FeNiAl2 (P4/mmm, No. 123) by DFT-r2SCAN → volume 11.9 Å³/atom
Ti4Re3Pd (P4/mmm) by DFT-r2SCAN → volume 15.0 Å³/atom
CuMg23Cd7GaO32 (Cm, No. 8) by r²SCANh → volume 12.6 Å³/atom
Li4Cu2SbAsS8 (Cm, No. 8) by DFT-r2SCAN → volume 19.8 Å³/atom